Simulation summary

Calculations on Mn<sub>2</sub>K<sub>2</sub>RbF<sub>7</sub> (I4/mmm) with DFT-PBE (remark: not the ground state; without LO-TO splitting) yield a top zone-centre optical mode of 381 cm^-1.
With MACE-MPA-0 (machine-learned potential), we obtain for MgCu<sub>2</sub>SiO<sub>4</sub> (P-3m1) (remark: without LO-TO splitting) a top zone-centre optical mode of 732 cm^-1.